Calculated properties

With RPBE//r²SCAN+rVV10, we obtain for the reaction N(g) → N(surface) on initially bare W(110), after adsorbing 3.5 N per nm² (0.85 nm² cell) (remark: r2SCAN+rVV10 missed its lab check) an average reaction energy from zero to this coverage of -6.71 eV.
Calculations on a single extra Mg atom in B- and P-containing silicate glass (BPSG) with 3 B and 2 P per 14 Si (charge state q = +1, electron chemical potential at midgap, average over the cells' most stable sites) with PBEsol on r²SCAN geometries (remark: not checked against measurements; the glass is a bond-switching model; charge or spin leaves the guest in some cells; an electronic state is unsure) yield a heat of solution relative to bulk Mg of -0.19 eV and a solution energy relative to an isolated Mg atom of -1.91 eV.
Calculations on an In atom (neighbours O at 2.02, 2.04, 2.16 and 2.38 Å; H at 1.78 Å; nearest metal Zn at 3.11 Å; 1.78 Å from the defect) at an O vacancy holding two H (charge 0; as two H on metals; the missing O was bonded to 3 In; nearest metals In at 2.1 Å, In at 2.2 Å, In at 2.2 Å, In at 3.0 Å and In at 3.4 Å) in amorphous In-Ga-Zn oxide (In:Ga:Zn = 4:1:1) with HSE06 ΔSCF on r²SCAN geometries (remark: not checked against measurements; a learned potential made the glass) yield an In 3d BE shift vs. mean In BE of the defect-free film of -0.10 eV.
Calculations on InAs (F-43m) with Ca on 1.56% of the In sites (2.8×10²⁰ cm⁻³) (periodic array of neutral dopants, at the undoped r2SCAN+rVV10 lattice, no spin-orbit coupling) with LAK on r²SCAN geometries (remark: the same calculation in HSE06 missed its lab check) yield a theoretical change in the gap between the host-like VBM and CBM on doping of 0.038 eV.
With B3LYP-D4/C-PCM, we obtain for the second transition state in the aqueous cleavage of the Si-H bond of Si(SiH3)2F-H (a cluster model of silicon) by NH2O⁻ (3 further explicit waters, etchant at 1 mol/L, associative path; at this point: Si-O forms) a r(Si–H_leaving) of 1.525 Å, an imaginary frequency magnitude of 87 cm⁻¹, a length of the forming Si–O bond of 2.686 Å and an attack angle relative to the bond to the leaving group of 71 deg.
Calculations on Be_Zr in monoclinic ZrO2 (P21/c) (charge -1, spin 1/2, about C1 symmetry, nucleus: Zr with 7 O at 2.05 to 2.21 Å, 2.2 Å from the atom with the most spin) with r²SCAN on HSE06 geometries (remark: this charge is never the stable one) yield a ⁹¹Zr quadrupole coupling constant CQ of -29.5 MHz and a N↑ − N↓ in the atom's Voronoi cell of -0.015 electrons.
Calculations on an O atom (bonded to 3 In; to 4 In without the defect; 3.30 Å from the defect) at an O vacancy holding one H (charge +1; as H on metal; the missing O was bonded to 2 In, 1 Ga and 1 Zn; nearest metals Ga at 1.7 Å, In at 2.2 Å, In at 2.3 Å, Zn at 2.7 Å and Ga at 3.2 Å) in a-InGaZnO (In:Ga:Zn = 3:1:1) with LAK on r²SCAN geometries (remark: such values missed their lab check; a learned potential made the glass; includes a lasting rearrangement of the glass) yield a ¹⁷O C_Q of 3.97 MHz.
With PBEsol on rescaled r²SCAN geometries, we obtain for B_i in Zr (P63/mmc) (energetically preferred site, surrounded by 6 Zr, B chemical potential set by rhombohedral α-B) (remark: the same calculation in r2SCAN missed its lab check on heats of solution) a heat of solution without zero-point correction of -0.45 eV.
With DFT (r2SCAN), we obtain for a Ga atom (bonded to 5 O; to 4 O without the defect; 3.51 Å from the defect) at an O vacancy (charge +2; the missing O was bonded to 3 Ga; nearest metals Ga at 1.9 Å, Ga at 2.4 Å, Ga at 2.7 Å, Ga at 3.0 Å and Ga at 3.2 Å) in Ga2O3 (amorphous) (remark: not checked against measurements; a learned potential made the glass; without the cell's charged background, about 0.2 eV higher per unit of positive charge; with the core hole its sign may differ) an initial-state ΔBE(Ga 1s) vs. the Ga mean in the defect-free film of 0.39 eV and an initial-state Ga 1s core-level binding energy shift relative to the same atom in the defect-free structure of 0.30 eV.
With RPBE + harmonic transition-state theory on rescaled r²SCAN geometries and vibrations, we obtain for migration of the F interstitial in WN (Pm-3m) (F on the N sublattice in equilibrium, displaced N ejected, ambient 1 bar of F2, dilute-limit, compound formation neglected) (remark: not checked against measurements; the lowest interstitial has a host atom off its site, which may take a high barrier to reach; in the undisturbed crystal it would dissolve less, bind to vacancies much more strongly and perhaps move faster; a lower path may have been missed; reaching this path from the most stable site may cost more) a log₁₀ of the permeability Φ (atoms m⁻¹ s⁻¹) at 800 °C of -0.2.
Calculations on Si on O's site in ZnInGaO4 (R3m) (ordered model, (1 Zn + 3 In)-coordinated O site, charge +4, Si relaxed off the site, like an interstitial beside a vacancy, no free-carrier scattering, 1e20 defects/cm³, averaged over directions) with r²SCAN + T-matrix and Boltzmann transport (remark: this method missed its lab check on dopants that give free carriers; the defect's scattering is probably a little low; the real, disordered material conducts heat much less well; probably a little high, from the phonon mesh; rough, as an atom is too loosely held to be harmonic) yield a relative reduction in κph (300 K) of 53 % and a 1/κ_defective − 1/κ_pristine at 300 K of 47 m K/kW.
Calculations on the reaction O-Ti(NMe2)3* + H2O → O-Ti(NMe2)2(OH)* + HNMe2 (co-reactant's ligand exchange; following O-H* + Ti(NMe2)4 → O-Ti(NMe2)3* + HNMe2; the grafted Ti is bonded to one O and one OH of the surface) on hydroxyl-covered (0001) face of hexagonal La2O3 with an areal density of 10.0 OH nm⁻² (periodic surface cell, 1.20 nm²) with r²SCAN+rVV10 (remark: not checked against measurements) yield a ΔE_ads before reaction (negative if bound) of -0.74 eV, a net reaction energy including product desorption, from separated reactants to separated products of -0.61 eV, a reaction energy for the lowest-energy site found, between separated reactants and separated products of -0.73 eV, a reaction energy excluding product desorption (separated reactants to adsorbed products) of -0.85 eV and an energy cost of desorbing the gaseous product from the surface of 0.23 eV.
Calculations on Ge_Al-V_O in sapphire (Al2O3) (spin-polarized, total moment 0 μB at charge state +3 and 1 μB at charge state +2, not the lowest-energy structure but a metastable one at charge state +3) with HISS (remark: one charge is never the lowest (negative U); the pair isn't bound at some charges; this method missed its lab check) yield a (3+/2+) CTL above the VBM of 2.98 eV and a (3+/2+) CTL below the CBM of 6.46 eV.
With RPBE ΔSCF on r²SCAN+rVV10 geometries, we obtain for a surface Ta atom (bonded to 10 Ta, and to C and O of the adsorbate; 0.1 Å above the adsorbate-free surface's top heavy atom) beside intact adsorbed HCOOH on clean Ta(110) surface (coverage 0.81 × 10¹⁴ cm⁻²) a Ta 4f7/2 core-level binding energy (CLBE, Fermi-level reference, aligned to one measured peak) of 22.13 eV and a tantalum 4f7/2 core-electron binding energy shift (ΔCEBE) from the same level in the substrate of 0.57 eV.
With HISS, we obtain for a Si vacancy near the SiO2/relaxed Si0.25Ge0.75(001) interface (1.0 Å into the Si0.25Ge0.75 from interface 1, at a site bonded to 1 Ge + 1 O + 2 Si) (remark: one site in one model; a nearby site is lower; a lower state of another sort isn't counted; includes a wider rearrangement of the stack; its rebonding leaves an atom further out short of a bond; not converged with the cell's size; the same calculation in HSE06 missed its lab check) a spacing of the (q/q−1) and (q+1/q) charge transition levels, U_eff = ε(q/q−1) − ε(q+1/q), at q = -1 of 0.75 eV.
Calculations on Ir_Si in zinc-blende Si0.5Ge0.5 (atomically ordered alloy, net magnetization 0 μB/cell (q = +1), 1 μB/cell (q = 0)) with hybrid DFT (HSE06) (remark: such values missed their lab check) yield a reorganization energy in charge state +1, from the optimized geometry of charge state 0 of 0.13 eV, a mean number of phonons emitted (Huang–Rhys factor) on relaxing in charge state +1 from the charge 0 geometry of 9.9, an effective vibrational quantum ħΩ at charge +1 along the generalized coordinate Q between charge states +1 and 0 of 13 meV, a reorganization energy in charge state 0, from the optimized geometry of charge state +1 of 0.12 eV, a mean number of phonons emitted (Huang–Rhys factor) on relaxing in charge state 0 from the charge +1 geometry of 9.7 and an effective vibrational quantum ħΩ at charge 0 along the generalized coordinate Q between charge states +1 and 0 of 13 meV.
Calculations on SiHCl2 on PF3-covered, Si-terminated Mo3Si(110) (PF3 coverage 3.7 nm⁻²) (cell cross-section 1.35 nm^2) with r²SCAN+rVV10//rev-vdW-DF2 (remark: the same calculation in rev-vdW-DF2 missed its lab check on clean surfaces) yield an E_f [HCl(g)/SiH4(g)/H2(g) reference] of -2.54 eV and a change in adsorption energy relative to the clean surface (positive = weaker binding) of 0.36 eV.
With PBEsol ΔSCF on r²SCAN+rVV10 geometries, we obtain for a surface Ti atom (bonded to 10 Si, and to C of the adsorbate; 2.1 Å below the adsorbate-free surface's top heavy atom) beside reacted CF (split into C (on Si and Ti) and F (on Ti)) on clean (001) face of TiSi2 in the C54 structure (coverage 0.64 × 10¹⁴ cm⁻²) (remark: its lab check passed, but had no case like this; the thin slab distorts; the surface is metastable, as it has a lower form; its calibration, in a metal, may not carry over; other products may be lower) a Ti 2p3/2 core-level binding energy (CLBE, Fermi-level reference, aligned to one measured peak) of 453.69 eV.
Calculations on Bi_Zn in ZnTe (most stable geometry for each charge state) with DFT (r2SCAN) (remark: not checked against measurements) yield a minimum principal component of the elastic dipole tensor for q = 0 (positive = expansive) of 6.8 eV, a middle principal value of the elastic dipole tensor Pij at q = 0 (positive = expands the crystal) of 9.8 eV and a largest principal value of the elastic dipole tensor in charge state 0 (positive for lattice expansion) of 9.8 eV.
With DFT (PBEsol), we obtain for the band of the O-H stretch of OH bonded to Si (2 modes per cell) at the reacting site after the step O-H* + O-Ru(C5H5)* → (O)2Ru* + CpH (earlier: RuCp2 binds at O-H and loses Cp as CpH) on amorphous SiO2 surface with 4.1 OH groups per nm² (supercell cross-section 1.5 nm²) (remark: one small patch, and a learned potential made the glass; the product may have lower forms) an average interatomic distance in the bonds that stretch of 0.970 Å.
Calculations on the reaction CHCHCHCHCHCO* → CHCHCHCHCH* + CO* on Rh(100) with r²SCAN+rVV10//rev-vdW-DF2 (remark: not checked against measurements) yield a reaction energy for separately adsorbed reactants and products of -0.42 eV.
Calculations on a free-standing 1.13 nm thick (11-20) film of MoP (P-6m2) (7 atomic layers, with 5.6 F atoms/nm² adsorbed in an ordered layer on the top face) with PBEsol on rescaled r²SCAN geometries (remark: not checked against measurements) yield a surface binding energy per adsorbed F atom with respect to ½ F2 (negative if favourable, not ZPE-corrected) of -4.07 eV.
Calculations on the reaction CCl4(g) → CCl3* + Cl* (dissociative adsorption; CCl3 goes to the As atom and Cl to the Ga atom) at two top atoms that face each other across a trough (bare Ga and bare As) on clean (110) face of GaAs (periodic surface cell, 1.35 nm²) with transition-state theory on RPBE//r²SCAN+rVV10 (remark: r2SCAN+rVV10 missed its lab check on barriers; its electronic state is in doubt; the path was followed in a higher electronic state) yield a log10 r (r in s⁻¹ per free site), from the gas phase at 1 Torr and 400 °C of -4.4, a log10 r (r in s⁻¹ per free site), from the gas phase at 1 Torr and 550 °C of -3.0 and a log10 r (r in s⁻¹ per free site), from the gas phase at 1 Torr and 700 °C of -2.1.
Calculations on interstitial Ga in zinc-blende GaP (F-43m) (net spin 1 μB at charge +2 and 0 μB at charge +1, in a metastable form at charge +1) with DD-r²SCAN yield a (2+/1+) CTL above the VBM of 0.65 eV and a (2+/1+) CTL below the CBM of 1.70 eV.
With rev-vdW-DF2//r²SCAN+rVV10, we obtain for the reaction BH3 → BH2* + H* (dissociative adsorption) on Cu(111) clean surface (periodic surface cell, 0.88 nm²) (remark: r2SCAN+rVV10 missed its lab check on barriers) an energy barrier measured from the adsorbed state of 0.59 eV, a saddle-point energy relative to the separated reactants of -0.76 eV and a reverse activation energy of 0.12 eV.
Calculations on Si–O bond cleavage in SiH3–OSiH3 (HSQ cluster model) by OH⁻ in aqueous solution (3 extra explicit H2O, [etchant] = 1 M, associative pathway) with PBE0-D3(BJ)/SMD//B3LYP-D4 (remark: this method missed its lab check; the change with temperature is unreliable) yield a log10 of the pseudo-first-order Eyring rate constant per bond in s⁻¹ at 80 °C and 1 mol/L etchant of 6.9.
Calculations on an O atom (bonded to 3 Al at 1.71 to 1.86 Å; 6.0 Å into the amorphous Al2O3 from the interface) in a stack of Al2O3/Ga-terminated GaSb(001) with r²SCAN ΔSCF on HSE06 geometries (remark: atoms' shifts narrowly missed their lab check; one small model of the interface) yield an O 1s chemical shift from the average binding energy in the bulk-like region of the amorphous Al2O3 of -0.29 eV.
With r²SCAN ΔSCF on r²SCAN+rVV10 geometries, we obtain for a C atom (in C4H10O3P; bonded to 2 H, C and P) of reacted BuPO3H2 (split into C4H10O3P (on Mo) and H (on O)) on half-monolayer (2×1) phase of O in triply coordinated sites on Mo(110) (coverage 0.55 × 10¹⁴ cm⁻²) (remark: not checked against measurements; other products may be lower) a core-level C 1s binding-energy shift (relative to C bonded to 2 H, C and P in gaseous BuPO3H2, after adding the adsorbate-free surface's work function) of -0.49 eV, an initial-state part of the C 1s shift (relative to C bonded to 2 H, C and P in gaseous BuPO3H2, after adding the adsorbate-free surface's work function) of 1.05 eV and a final-state (screening) part of the C 1s shift (relative to C bonded to 2 H, C and P in gaseous BuPO3H2, after adding the adsorbate-free surface's work function) of -1.54 eV.
With hybrid DFT (HSE06), we obtain for O on N's site next to Y on Al's site in wurtzite AlN (P63mc) (charge 0, spin 1/2, about C1 symmetry, nucleus: Y with 4 N at 2.14 to 2.92 Å and 1 O at 2.22 Å, part of the defect, 2.99 Å from the atom with the most spin) (remark: this charge is never the stable one; the isotropic part lacks core polarization) a ⁸⁹Y HFC principal value (smallest in magnitude) of -62.4 MHz, an yttrium-89 principal hyperfine coupling of intermediate magnitude of -64.6 MHz and an yttrium-89 principal hyperfine coupling of greatest magnitude of -98.5 MHz.
Calculations on B_i-V_Al in Al (Fm-3m) with RPBE + defect scattering theory yield a specific residual resistivity (dilute limit) of 3.43 μΩ cm per at.%.
Calculations on a C atom (bonded to H and 2 C; one of 3 alike) of intact adsorbed pyridine on clean In2O3(111) (bixbyite, space group Ia-3) (coverage 0.56 × 10¹⁴ cm⁻²) with HSE06 ΔSCF on r²SCAN+rVV10 geometries (remark: not checked against measurements) yield a core-level C 1s binding-energy shift relative to C bonded to H and 2 C in gaseous pyridine, a mean over 3 such atoms of 0.08 eV.
With a mean-field microkinetic model on r²SCAN+rVV10//rev-vdW-DF2 (worse than guessing on published processes), we obtain for thermal ALD of CuAl on Al/Cu-terminated η2-CuAl(001) (axes b < c < a) from [Cu(Me-amd)]2, then AlI3, then H2 (doses: 10 Pa for 2 s then 100 Pa for 10 s then 100 Pa for 10 s, with 5 s purges, Me-amd: N,N'-dimethylacetamidinate) (remark: this model missed its lab check; growth from the precursor alone may be false; the precursor already loosens a ligand as it lands; the model has no sink for the precursor's carbon, so any that stays limits growth; unlimited, CVD-like growth from an endless supply of gas, off the film's composition, with solid C favoured) a net per-cycle Al growth at 300 °C of 0.00 atoms/nm² and a net per-cycle Cu growth at 300 °C of 0.16 atoms/nm².